First-principles data

Q: What does r2SCAN+rVV10 give for Fd-3m ScNi2(111) on P4/nmm LaCuOSe(101) (remark: this method failed a lab check: work of separation)?
A: The separation work is 2.34 J/m2.

Task: estimate the r2SCAN+rVV10 result for a TiN(001) coating on LiF(001) (remark: this method failed a lab check: a work of adhesion's change between two substrates).
Answer: ideal work of separation (W_sep) 0.44 J/m2, W_ad (capped at 2γ_metal) 0.44 J/m2 and Young–Dupré contact angle 139 deg

Task: estimate the r2SCAN+rVV10 result for a Rh(001) coating on La₂SiO₅(100) (remark: this method failed a lab check: a work of adhesion's change between two substrates).
Answer: ideal work of separation (W_sep) 1.52 J/m2, W_ad (capped at 2γ_metal) 1.52 J/m2 and Young–Dupré contact angle 120 deg

Q: What does r2SCAN+rVV10 give for the YZn(110)/AgAlTe₂(110) interface (remark: this method failed a lab check: work of separation)?
A: The separation work is 1.61 J/m2.

Task: estimate the r2SCAN+rVV10 result for the hexagonal MoTe₂(0001)/SrV₂O₆(100) interface.
Answer: separation work 0.19 J/m2, d_min (film–substrate) 3.05 Å and interface dipole potential step ΔV -1.57 eV

Q: What does r2SCAN+rVV10 give for the cubic LaAlO₃(110)/MnTiO₃(101̄4) interface?
A: The separation work is 1.91 J/m2, the d_min (film–substrate) is 1.92 Å and the interface dipole potential step ΔV is -0.35 eV.

Q: What does r2SCAN+rVV10 give for a Sn(100) coating on Sr-ended SrSnO₃(010) (remark: this method failed a lab check: a work of adhesion's change between two substrates)?
A: The ideal work of separation (W_sep) is 0.60 J/m2, the W_ad (capped at 2γ_metal) is 0.60 J/m2 and the Young–Dupré contact angle is 89 deg.

Task: estimate the r2SCAN+rVV10 result for Pnma Cr3C(010) on P-3m1 Ba5Nb4O15(0001) (remark: this method failed a lab check: work of separation).
Answer: separation work 1.80 J/m2